Calculations on orthorhombic antipolar ZrO₂ (space group No. 61, Pbca) containing praseodymium on 6.25% of its cation sites and charge-balancing oxygen vacancies on 1.56% of its O sites (stress-free, one quasi-random Zr30Pr2O63 cell) with r²SCAN+rVV10 (remark: not checked against measurements) yield a relative energy with respect to the ferroelectric Pca2_1 phase of -6.9 meV per formula unit.

With DFT (r2SCAN), we obtain for monoclinic (P21/c) ZrO2 with Na on 6.25% of the cation sites and compensating vacancies on 4.69% of the O sites (stress-free, one quasi-random Zr30Na2O61 cell) (remark: not checked against measurements) a relative energy with respect to the ferroelectric Pca2_1 phase of -54.7 meV per formula unit.

With DFT (r2SCAN), we obtain for tetragonal (P42/nmc) HfO2 with Al on 3.12% of the cation sites and V on 3.12% of the cation sites (stress-free, one quasi-random Hf30AlVO64 cell) (remark: the same calculation in r2SCAN+rVV10 missed its lab check; the tetragonal cell is distorted, and is tetragonal only on average) a relative energy with respect to the ferroelectric Pca2_1 phase of 27.4 meV per formula unit.

With DFT-LDA, we obtain for carbon-doped t-HfO₂ (P42/nmc), anion-site dopant fraction 3.12%, compensating oxygen-vacancy fraction 3.12% of O sites (stress-free, Hf32C2O60 cell) (remark: the same calculation in r2SCAN+rVV10 missed its lab check; the tetragonal cell is distorted, and is tetragonal only on average) a relative energy with respect to the ferroelectric Pca2_1 phase of -8.7 meV per formula unit.